DFT results

Compound; Case; Method; Strain-induced change in total energy [meV per atom]; Stress in shear [GPa]
CuAu-ordered In0.5Ga0.5Sb; [100], [001] shear strain component = +3.6%; r2SCAN; 4.111; 1.187